DFT results

* RuCl4–purge–SiHCl3–purge–H2–purge sequence for thermal atomic layer deposition of RuSi on RuSi(110) (CsCl prototype, Ru/Si surface termination), doses: 10 Pa for 2 s then 100 Pa for 10 s then 100 Pa for 10 s, with 5 s purges: a mean-field microkinetic model on optB88-vdW//rev-vdW-DF2 (worse than guessing on published processes) (remark: this model missed its lab check; growth from the precursor alone may be false; some by-products' volatility is assumed; unlimited, CVD-like growth from an endless supply of gas; the amount may depend on the film's assumed reach) net Ru growth per cycle (400 °C) 25 atoms/nm², net Si growth per cycle (400 °C) 26 atoms/nm²
* thermal ALD of Ru on Ru(0001) using Ru(chd)(CO)3 and O3, doses: 10 Pa for 2 s then 100 Pa for 10 s, with 5 s purges, chd: 1,3-cyclohexadiene: a mean-field microkinetic model on RPBE//rev-vdW-DF2 (worse than guessing on published processes) (remark: this model missed its lab check; the model has no sink for the precursor's carbon, so any that stays limits growth; unlimited, CVD-like growth from an endless supply of gas) net Ru growth per cycle (200 °C) 140 atoms/nm², net Ru growth per cycle (300 °C) 2900 atoms/nm², net Ru growth per cycle (400 °C) 16000 atoms/nm²